Calculated properties

Calculations on Ga$_{4}$Zn$_{3}$Sr$_{2}$Si (No. 115) with WC (remark: doubtful: it includes the strain energy of another functional's geometry) yield an E$_{form}$ of -0.41 eV/atom.
With DFT-r2SCAN, we obtain for Ti$_{4}$K$_{2}$O$_{9}$ (No. 12) an average volume per atom of 13.3 Å3/atom.
With HSE03, we obtain for Ti4W5 (P-3m1) (+2% biaxial strain in the (10-10) plane) an electronic density of states near the Fermi level (within about 0.2 eV) of 1.050 states/eV per atom, a strain energy E$_{s}$ of 11.68 meV atom⁻¹ and an average in-plane stress (σ$_{xx}$ + σ$_{yy}$)/2 (tensile > 0) of 5.348 GPa.
With DFT-HSE06, we obtain for MnN (No. 139) (+2% biaxial strain in the (001) plane) a computed energy band gap of 0.00 eV.
With DFT (LDA), we obtain for SnReS4 (P2/m) (on the lattice of SnReSe4) an electronic density of states near the Fermi level (within about 0.2 eV) of 0.774 states/eV per atom, a spin polarisation near the Fermi level of 18.59 % and a maximum local spin moment of 0.566 Bohr magnetons.
With DFT-HSE06, we obtain for TiZrHf$_{4}$N$_{4}$O$_{6}$ (No. 8) (at 6 GPa) a computed energy band gap of 3.48 eV.
With PET-MAD-S 1.6 (machine-learned potential), we obtain for Li$_{7}$Rh (No. 225) an average volume per atom of 15.3 Å3/atom.
With MACE-MPA-0 (machine-learned potential), we obtain for CoVMn$_{14}$ (No. 123) (remark: without LO-TO splitting) a maximum zone-center phonon frequency (no LO-TO splitting) of 183 cm⁻¹.